| formula | symmetry | method | result |
|---|---|---|---|
| monoclinic Rb4HClBr2 | P2/m | PBEsol | mean atomic volume 35.8 Å3/atom |
| rhombohedral Ga2B2AsSb3 | R3m | HSE06 | ΔH_f 0.11 eV atom⁻¹ |
| hexagonal Ti-Cu compound TiCu2 | P6/mmm | RPA@r²SCAN | ΔH_f -0.07 eV atom⁻¹ |
| CsRbAl2S4 | C2 | r²SCAN | mean atomic volume 30.1 Å3/atom |